Calculated properties

a-InZnO (In:Zn = 1:2), O atom (bonded to 2 In and 2 Zn at 1.97 to 2.25 Å), quenched sample no. 5, free of defects by r2SCAN (remark: such values missed their lab check; a learned potential made the glass) → NQCC C_Q for ¹⁷O 1.73 MHz, quadrupole asymmetry parameter η 0.80
amorphous In-Ga-Zn oxide (In:Ga:Zn = 1:1:4), O atom (bonded to 1 Ga and 2 Zn; to 1 Ga and 3 Zn without the defect; 2.72 Å from the defect) at an O vacancy (charge 0; the missing O was bonded to 2 Ga and 2 Zn; nearest metals Ga at 1.5 Å, Ga at 1.6 Å, Zn at 2.5 Å, Zn at 2.8 Å and Zn at 3.3 Å) by HSE06 on r²SCAN geometries (remark: such values missed their lab check; a learned potential made the glass; includes a lasting rearrangement of the glass) → NQCC C_Q for ¹⁷O 4.79 MHz
a-InZnO (In:Zn = 2:1), O atom (bonded to 4 In; 2.86 Å from the defect) at an O vacancy holding one H (charge +1; as H on metal; the missing O was bonded to 3 In and 1 Zn; nearest metals In at 2.3 Å, In at 2.4 Å, In at 2.4 Å, Zn at 2.7 Å and In at 2.9 Å) by r2SCAN (remark: such values missed their lab check; a learned potential made the glass; the structure isn't a minimum in HSE06; includes a lasting rearrangement of the glass; the sign means little, as η is near 1) → NQCC C_Q for ¹⁷O 1.49 MHz, quadrupole asymmetry parameter η 0.97
amorphous In-Ga-Zn oxide (In:Ga:Zn = 4:1:1), O atom (bonded to 3 In at 2.05 to 2.14 Å), defect-free, quenched sample 7 by r2SCAN (remark: such values missed their lab check; a learned potential made the glass; the sign means little, as η is near 1) → NQCC C_Q for ¹⁷O 4.66 MHz, quadrupole asymmetry parameter η 0.94